Calculated properties

Within HSE06 + SOC, Si0.65625Ge0.34375/Si0.1875Ge0.8125 on Si0.46875Ge0.53125(110) is found to have an electron barrier from the first layer into the second of 0.226 eV, a hole barrier from the first layer into the second of -0.424 eV, a theoretical first layer's gap of 0.994 eV and a theoretical second layer's gap of 0.796 eV.

Within r2SCAN+rVV10, ZrNi₃(0001) (P6₃/mmc)/RbNdSe₂(0001) (R3̄m) is found to have a shortest distance across of 3.41 Å and an interface dipole of 2.51 eV.

Within r2SCAN+rVV10 with HSE06 band edges, Fm-3m SrTe(100) on P63mc MgTe(10-10) is found to have a valence offset (film less substrate) of 0.26 eV and a conduction offset (film less substrate) of -0.65 eV.

Ni₃Mg/a-ZrO₂ was studied in DFT-r2SCAN (remark: a learned potential made the glass), where its work function of the parted electrode equals 3.541 eV and its unrelaxed work of separation equals 2.684 J/m².

ScSi(010) (Cmcm)/TiAlN₂(001) (P4/mmm) [rock salt (100)] was studied in r2SCAN+rVV10, where its work of separation equals 1.71 J/m², its shortest distance across equals 2.03 Å and its contact potential equals 0.98 eV.

PbWO₄(101) covered by Ag(111) was studied in r2SCAN+rVV10, where its spacing equals 2.43 Å.

the ScPd–ZnSe(110) interface was studied in DFT-r2SCAN, where its interface energy equals -0.54 J/m².

HfO₂(001) (P4₂/nmc) (distorted by relaxation)/NbN(100) (Fm3̄m) was studied in r2SCAN+rVV10 (remark: this method missed its lab check), where its static permittivity of the film's bulk crystal along the normal equals 16.9 and its electronic permittivity of the film's bulk crystal along the normal equals 4.48.

Within r2SCAN+rVV10, Y₄C₅(010) (Pbam)/Ca₂SiO₄(100) (Pnma) (remark: this method failed a lab check: work of separation) is found to have a work of separation of 1.47 J/m².

ScRh₃(110) (Pm3̄m)/Sr₃P₄(010) (Fdd2) was studied in r2SCAN+rVV10 (remark: this method failed a lab check: work of separation), where its work of separation equals 3.04 J/m².

Within r2SCAN+rVV10 with HSE06 band edges, In₄Se₃(010) (Pnnm) with a Pd₃Sn(100) (Pm3̄m) overlayer (remark: this method failed a lab check: a barrier's change between two metals on one substrate) is found to have an electron barrier of 0.05 eV and a hole barrier of 0.57 eV.

Within r2SCAN+rVV10 with HSE06 band edges, Cm ScAl3N4(010) [wurtzite (11-20)] on R-3m YOF(0001) is found to have a valence offset (film less substrate) of 2.41 eV and a conduction offset (film less substrate) of 0.79 eV.

Within r2SCAN+rVV10 with HSE06 band edges, BaS₃(001) (P4̄2₁m) with a HfSiS(001) (P4/nmm) overlayer (remark: this method failed a lab check: a barrier's change between two metals on one substrate) is found to have an electron barrier of 0.56 eV and a hole barrier of 1.89 eV.

Within r2SCAN+rVV10, TiN(100) (Fm3̄m)/Ir₂P(100) (Fm3̄m) is found to have a shortest distance across of 2.17 Å and a contact potential of -2.30 eV.

TiO₂(110) (P4₂/mnm) with a ScGe(111) (Cmcm) overlayer was studied in r2SCAN+rVV10 with HSE06 band edges (remark: this method failed a lab check: a barrier's change between two metals on one substrate), where its electron barrier equals 0.38 eV and its hole barrier equals 3.00 eV.

Within r2SCAN+rVV10, I-42m Cu2HgGeS4(110) on R-3m RbSmO2(10-14) is found to have a work of separation of 0.58 J/m², a shortest distance across of 1.88 Å and an interface dipole of 2.27 eV.

Within r2SCAN+rVV10, P63/mmc Hf(0001) on I4/mmm Pa(110) is found to have a work of separation of 3.76 J/m², a shortest distance across of 3.20 Å and a contact potential of 0.95 eV.

Within r2SCAN+rVV10, the CdS(101̄0) (P6₃mc)/CuInSe₂(101) (I4̄2d) heterointerface (remark: this method missed its lab check) is found to have a valence offset (film less substrate) of -1.53 eV and a conduction offset (film less substrate) of 0.05 eV. In experiments on the interface of CdS with CuInSe2, the valence band offset is 0.8 eV (CuInSe2's edge is the higher, polycrystal, Cu-poor CuInSe2 film surface, chemical bath deposited CdS with S/Se intermixing, photoelectron spectroscopy). In experiments on the interface of CdS with CuInSe2 (chalcopyrite), the conduction band offset is 0.7 eV (in size, single crystal, (011) face, 298 K, CdS deposited at room temperature, non-reactive interface, photoelectron spectroscopy).

the ZrTe₃–AlP(001) interface was studied in DFT-r2SCAN, where its interface energy equals 0.63 J/m².

Within r2SCAN with HSE06 band edges, the ScIr₂–6H-SiC(0001̄) interface (remark: this method failed its lab check) is found to have an electron barrier of 0.93 eV and a hole barrier of 1.98 eV.

Within r2SCAN+rVV10, Sn-ended Zr₂SnC(0001) covered by Ru(0001) is found to have a work of separation of 3.71 J/m², a work of adhesion (at most twice the metal's surface energy) of 3.71 J/m², a contact angle of 82 degrees and a spacing of 2.30 Å.

Within r2SCAN+rVV10, the WSeS/HfSe₂ vdW heterojunction is found to have a binding energy of 15.61 meV/Å², a spacing of 3.424 Å and an interface dipole of -0.017 eV.

the Ca₅Sb₃–SiGe(110) interface was studied in DFT-r2SCAN, where its interface energy equals 0.49 J/m².

WSSe monolayer (Se side down)/Ru(101̄1) was studied in r2SCAN+rVV10 with HSE06 band edges (remark: this method failed a lab check: a barrier's change between two contacts, against spectra), where its electron barrier equals 0.995 eV and its hole barrier equals 0.935 eV.